Simulation summary

Crystal & Space group & Case & Theory & Remark & Result \\
\hline
otherwise unpassivated InN(10$\bar{1}$0) surface & - & reaction CH3* + H* → CH4(g) (recombinative desorption) at two top atoms that face each other across a trough (In-CH3 and N-H), periodic surface cell, 1.61 nm² & transition-state theory on r2SCAN+rVV10 & this method missed its lab check on barriers & base-10 logarithm of the barrier-crossing rate constant in s⁻¹ at 400 °C 1.6; base-10 logarithm of the barrier-crossing rate constant in s⁻¹ at 550 °C 3.7; base-10 logarithm of the barrier-crossing rate constant in s⁻¹ at 700 °C 5.2 \\
β-Si3N4 & P63/m & interstitial C, charge -2 & DFT (r2SCAN) & - & d(C–Si) for the 3rd nearest Si atom 1.83 Å; k$_{stretch}$(C–Si) for the 3rd nearest Si 14.9 eV/Å² \\
amorphous multicomponent oxide with In, Ga and Zn cations in a mole ratio of 3:1:1 & - & O atom (bonded to 1 In, 1 Ga and 1 Zn; 3.96 Å from the defect) at an O vacancy holding one H (charge +1; as H on metal; the missing O was bonded to 3 In; nearest metals In at 2.0 Å, In at 2.1 Å, In at 2.3 Å, Zn at 2.8 Å and Ga at 3.3 Å) & HSE06 on r2SCAN geometries & such values missed their lab check; a learned potential made the glass; includes a lasting rearrangement of the glass & nuclear quadrupole coupling constant C_Q of ¹⁷O 5.48 MHz \\
α-alumina & - & magnesium at the aluminum position next to nitrogen at the oxygen position (Mg$_{\mathrm{Al}}$–N$_{\mathrm{O}}$), most stable configuration of each charge state & DD-r2SCAN & the supercell may bias an open shell's anisotropy; not checked against measurements & ∂E^f/∂ε$_{biax}$, (001) plane, tensile ε > 0, q = +1, E$_{F}$ = VBM -194 meV/%; lowest slope of formation energy vs. tensile strain among defect orientations, uniaxial stress along [100], charge +1, Fermi level at the valence band maximum -101 meV/%; maximum strain derivative of the defect formation energy over orientations, uniaxial tension along [100], charge state +1, Fermi level at the VBM -49 meV/% \\